Simulation summary

| formula | space group | system | method | remark | surface energy [J/m2] |
|---|---|---|---|---|---|
| orthorhombic Ni2Gd7Te2 | Imm2, no. 44 | (011) facet | DFT-r2SCAN | - | 0.7 |
| monoclinic SnHfO4 | P2/c, no. 13 | (021) facet | DFT-r2SCAN | - | 1.6 |
| orthorhombic WLa2O6 | Pmn21, no. 31 | (011) facet | DFT-r2SCAN | perhaps lowered by a distortion | 0.8 |
| orthorhombic AlU | Pmma, no. 51 | (111) facet | DFT-r2SCAN | - | 1.4 |
| orthorhombic BeZnO2 | Pna21, no. 33 | (100) facet | r2SCAN+rVV10 | - | 1.4 |
| SmAsTe | Pnma | (102) surface | r2SCAN+rVV10 | - | 0.9 |
| tetragonal IrBi2O6 | P42/mnm, no. 136 | (110) facet | DFT-r2SCAN | - | 0.4 |
| Sr2ZnIrO6 | I4/m | (101) surface | DFT-r2SCAN | may be polar | 1.3 |
| orthorhombic CdCu2SiTe2S2 | Fmm2, no. 42 | (001) facet | DFT-r2SCAN | - | 0.3 |
| tetragonal Y2Si3O3N4 | P-421m, no. 113 | (201) facet | DFT-r2SCAN | - | 1.8 |
| cubic ordered GaSb0.125As0.875 | F-43m, no. 216 | (311) facet | DFT-r2SCAN | - | 0.8 |
| monoclinic Ta3YO9 | P21/m, no. 11 | (101) facet | DFT-r2SCAN | - | 0.8 |
| tetragonal Pt2Rh5 | I4/mmm, no. 139 | (103) facet | DFT-r2SCAN | - | 2.3 |
| Sc6InS3 | P21/m | (20-1) surface | DFT-r2SCAN | - | 1.1 |
| NaReO4 | I41/a | (101) surface | DFT-r2SCAN | - | 0.2 |
| rhombohedral IrNiSr3O6 | R-3c, no. 167 | (01-12) facet | DFT-r2SCAN | - | 1.0 |
| olivine MgLiAsO4 | - | (010) facet | r2SCAN+U | - | 0.8 |
| orthorhombic NiTi2Zr | Cmcm, no. 63 | (131) facet, nonmagnetic calculation | DFT-r2SCAN | - | 2.2 |
| orthorhombic CdCu2GeSe2S2 | Pmn21, no. 31 | (110) facet | DFT-r2SCAN | - | 0.3 |
| BaTi2O5 | C2 | (201) surface | DFT-r2SCAN | - | 1.0 |
| orthorhombic MnLuGe2 | Cmmm, no. 65 | (021) facet | DFT-r2SCAN | - | 1.4 |
| tetragonal Al5Ni2Zr | I4/mmm, no. 139 | (116) facet, nonmagnetic calculation | r2SCAN+rVV10 | - | 2.0 |
| tetragonal La2Te | I4/mmm, no. 139 | (110) facet | r2SCAN+rVV10 | - | 0.9 |
| double perovskite PtNiLa2O6 | - | (111) facet | DFT-r2SCAN | - | 1.5 |